a vacuum-separated ZrO2 (101) slab containing 8 cation planes and constructed from the nonpolar orthorhombic structure (space group Pbcn) (reference cell for hkl: 5.0 × 5.6 × 5.2 Å, adsorbate loading per face: 2 H2O per 41 Å²) was studied in r2SCAN+rVV10 (remark: not checked against measurements; the Pbcn crystal isn't quite a minimum; it may have no barrier to the lower form; only metastable), where its vertical distance from cation layer 1 to cation layer 2, counted from the surface and averaged over the upper and lower faces equals 1.555 Å, its vertical distance from cation layer 2 to cation layer 3, counted from the surface and averaged over the upper and lower faces equals 1.929 Å, its vertical distance from cation layer 3 to cation layer 4, counted from the surface and averaged over the upper and lower faces equals 1.692 Å and its vertical distance from cation layer 4 to cation layer 5, counted from the surface and averaged over the upper and lower faces equals 1.905 Å. Within transition-state theory on optB88-vdW//r2SCAN+rVV10, the reaction [CH3O]* + Ru(EtCp)2 → EtCp* + [CH3O]Ru(EtCp) (Ru(EtCp)2 = bis(ethylcyclopentadienyl)ruthenium) at a full inhibitor layer of trimethoxy(phenyl)silane (bound by SiPh(OMe)3 → SiC8H11O2* + CH3O*; 1.1 per nm²) on pristine TiN(100) (surface cell area 1.78 nm², p = 10 Pa) (remark: not checked against measurements; no saddle was found; the products lie above the transition state; with estimated vibrations) is found to have a log10 of the reaction probability at 250 °C of -33.0. Within ωB97M-V//ωB97X-D3(BJ), the gas-phase ion-pair formation e⁻ + InCl2(OtBu) → InCl(OtBu)⁺ + Cl⁻ + e⁻ (remark: not checked against measurements) is found to have a thermodynamic threshold (T = 0 K) of 7.57 eV. amorphous InGaZnO4 containing an O_i defect (at a site where it rests at charge 0 as a peroxide ion, with O bonded to Ga at 2.00 Å, Zn at 2.28 Å, and O bonded to Ga at 1.93 Å, Zn at 2.14 Å, In at 2.43 Å) was studied in HISS (remark: a learned potential made the glass; not checked against measurements, and a related check on crystals missed; a single hole may be bound too weakly; one site in one model; a lower form of another sort isn't counted), where its (0/-) acceptor level below the conduction band equals 0.41 eV and its (0/-) acceptor level above the valence band equals 2.84 eV. the post-reaction complex of the abstraction TiCl4 + SiH3 → TiCl3 + SiH3Cl in the gas phase (multiplicity: doublet) was studied in ωB97X-D3(BJ), where its scissile Ti–Cl bond distance equals 2.48 Å, its Ti-Cl MBO (bond broken on reaction) equals 0.44, its Si–Cl separation for the bond created by the reaction equals 2.13 Å and its MBO of the Si–Cl bond that forms in the reaction equals 0.88. Within rev-vdW-DF2, the reaction CH2OH* → HCHO* + H* on Mo/N-terminated β-Mo2N(001) (remark: this method missed its lab check; the program warned about an electronic state) is found to have an energy barrier for the surface reaction from the adsorbed initial state of 0.60 eV. Within r2SCAN+rVV10//rev-vdW-DF2, OH on EtCp-precovered Ir(111) (1.9 EtCp/nm²) (supercell area of 1.61 nm²) (remark: the same calculation in rev-vdW-DF2 missed its lab check on clean surfaces) is found to have a formation energy relative to H2O(g) and H2(g) of 0.06 eV. Ruddlesden-Popper Sr4Ti3O10 with 1 La for Sr and 1 Al for Ti in 2 formula units (lowest arrangement found, stress-free, space group C2, the ideal Ruddlesden-Popper cell's axes a ≤ b, single domain at 0 K and fixed strain) was studied in DFT (LDA) (remark: the same calculation in r2SCAN+rVV10 missed its lab check; functionals disagree over twofold along one direction; the soft mode is very sensitive to the pseudopotentials), where its smallest principal static dielectric constant εs,min equals 26.8, its intermediate principal static dielectric constant equals 81.2 and its maximum static dielectric eigenvalue ε_max equals 132. Within transition-state theory on HSE06-D3(BJ)//r2SCAN+rVV10, the reaction O-HfCl3* + H2O2 → O-HfCl2(OOH)* + HCl (co-reactant's ligand exchange; following O-H* + HfCl4 → O-HfCl3* + HCl; the grafted Hf is bonded to one O and one OH of the surface) on α-cristobalite SiO2(101) with 4.9 single Si-OH groups per nm² (1.63 nm² supercell) (remark: r2SCAN+rVV10 missed its lab check on barriers; the products lie above the transition state) is found to have a log10(k/s⁻¹) from the adsorbed state at 300 °C of 5.1 and a log10(k/s⁻¹) from the adsorbed state at 400 °C of 6.0. A C atom (in C7H6O; bonded to H, O and C, and to Si of the surface) of reacted benzaldehyde (inserted into a surface Si-Si bond) on Cl-covered Si(100)-p(2×1) with all dimers doubly occupied (one Cl per dimer Si) (coverage 0.85 × 10¹⁴ cm⁻²) was studied in HSE06 ΔSCF on r2SCAN+rVV10 geometries (remark: its lab check passed, but had no case like this; other products may be lower), where its C 1s BE (vs. E_vac of the adsorbate-free surface, one-point calibration to experiment) equals 291.10 eV. Li3Pb (Fm-3m) (crystal structure from r2SCAN) was studied in LAK + Boltzmann transport with a constant mean free path (remark: the same calculation in r2SCAN missed its lab check), where its 1/(e·abs(mean RH)) at 295 K equals 2.56 ×10²² cm⁻³ and its μ_Hall/ℓ (T = 295 K, MFP ℓ in nm) equals 1.91 cm²/Vs. Within transition-state theory on HSE06-D3(BJ)//r2SCAN+rVV10, the reaction MoO2Cl2 → MoO2Cl* + Cl* at a full inhibitor layer of 3-hexyne (bound by hexyne + H* → C6H11*; 2.5 per nm²) on a-HfO2 with a surface OH coverage of 6.7 per nm² (surface cell area 1.19 nm², p = 10 Pa) (remark: not checked against measurements; from a constrained structure, not a true saddle; one patch of a glass that a learned potential made; the true top may be higher; with estimated vibrations) is found to have a log10 of the rate constant from the adsorbed state in s⁻¹ at 400 °C of 11.4. the reaction SiClF3* → SiClF2* + F* on Ru/Si-terminated CsCl-type RuSi(110) was studied in harmonic transition-state theory on r2SCAN+rVV10//rev-vdW-DF2 (remark: the same calculation in rev-vdW-DF2 missed its lab check on barriers; the saddle is mainly another motion than the bond's breaking), where its log10(kf/s⁻¹) at 200 °C equals 1.8, its log10(kf/s⁻¹) at 300 °C equals 3.5, its log10(kf/s⁻¹) at 400 °C equals 4.7, its log10 kb (s⁻¹ per site, unit coverages) at 300 °C equals -0.4 and its log10 of the reactive sticking coefficient at 300 °C equals -9.6. Within ωB97M-V/SMD//B3LYP-D4, the oxidation reaction of Ge(SiH3)(OH)2-SiH3 (cluster representation of SiGe) at its Ge–Si bond with the aqueous H2O2/F⁻ system (multi-step oxidation pathway, 3 extra explicit waters, 1 mol L⁻¹ pre-associated etchant) (remark: this method missed its lab check; the change with temperature is unreliable; ωB97M-V's barriers for Ge and SiGe are far above those from measured etch rates) is found to have an overall free-energy barrier ΔG‡ (80 °C, largest climb from the reactants or any earlier minimum) of 79.6 kJ mol⁻¹ and a log10 of the per-bond transition state theory rate in s⁻¹ at 80 °C with 1 M preformed etchant complex of 1.1. Within LAK ΔSCF on r2SCAN geometries, a Ti atom (bonded to 5 N at 2.02 to 2.16 Å and 1 F at 2.23 Å; bonded to the added F; in the electrode's outer plane against the amorphous SiO2) at F on O's site (2.1 Å into the amorphous SiO2 from the electrode's outer plane) in a stack of metal-insulator-metal stack of amorphous HfO2 and amorphous SiO2 with TiN(001) electrodes (oxygen excess of 1.7 nm⁻²) (remark: atoms' shifts narrowly missed their lab check; one small model of the interface) is found to have a change in the same atom's Ti 2p binding energy on introducing the defect of -0.76 eV. Within ωB97X-D3(BJ), gaseous Co(NH2)2⁻ (triplet, anion of: diamidocobalt) is found to have a cobalt–nitrogen distance (centre to ligand) of 1.894 Å and a ∠N–Co–N of 180 deg. The reaction GaCl3 → GaCl2* + Cl* at a full inhibitor layer of (dimethylamino)trimethylsilane (bound by SiMe3(NMe2) → SiC5H14N* + ½ H2; 2.0 per nm²) on clean Mo(110) (surface cell area 1.54 nm², p = 10 Pa) was studied in transition-state theory on optB88-vdW//r2SCAN+rVV10 (remark: not checked against measurements; a lower path may exist; from a constrained structure, not a true saddle; the inhibitors move aside, over an unknown barrier; the top may be a constrained point on the way into the layer; with estimated vibrations), where its log10 of the rate constant from the adsorbed state in s⁻¹ at 250 °C equals -4.6. Within BEEF-vdW on rev-vdW-DF2 geometries, an ordered monolayer of the amine C8H19N (R-NH2 → RNH2*, R = octyl) on bare α-Al2O3(0001) slab (molecules packed at 2.56 per nm², 1 to a cell) (remark: not checked against measurements) is found to have an energy change per molecule on reaction of the gas with the uncoated surface (negative if energy is released) of -2.09 eV. Within r2SCAN+rVV10, isolated Sb atom on suspended pristine graphene (remark: not checked against measurements; assumes that the spin changes freely) is found to have a through-sheet diffusion barrier from where the atom lands of 11.69 eV. gaseous CF3CHFCF3 (name: 1,1,1,2,3,3,3-heptafluoropropane) was studied in binary-encounter-Bethe (BEB) theory on Hartree-Fock orbitals with an ωB97M-V threshold (remark: not checked against measurements; its ionization threshold is unsure), where its electron impact energy at maximum σ_ion equals 126 eV. gaseous ZnEtBr (name: bromo(ethyl)zinc) was studied in ωB97X-D3(BJ), where its charge on the Zn atom from Hirshfeld population analysis (HPA) equals 0.49 e, its charge on the ethyl moiety from Hirshfeld population analysis equals -0.19 e and its charge on the Br atom from Hirshfeld population analysis (HPA) equals -0.30 e. dissociation of adsorbed cyclo[C(CH2CH3)CH2CH2CH2CH2] into cyclo[C(CH2CH3)CH2CH2CH2CH]* and H* on Al/Co-terminated CoAl(110) was studied in RPBE//rev-vdW-DF2 (remark: not checked against measurements), where its reaction energy E_rxn, non-interacting separate adsorbates equals -0.80 eV. gaseous TiI⁺ (cation of: titanium monoiodide) was studied in ωB97M-V//ωB97X-D3(BJ), where its GS spin multiplicity equals 3. Within DFT-r2SCAN, an added Ru atom in a-HfAl2O5 (charge state 0, averaged over the lowest-energy site in each cell) (remark: not checked against measurements; a learned potential made the glass; the glass settled further in some cells) is found to have a solution energy with respect to elemental bulk Ru of 3.47 eV and a solution energy (atomic Ru reference) of -2.80 eV.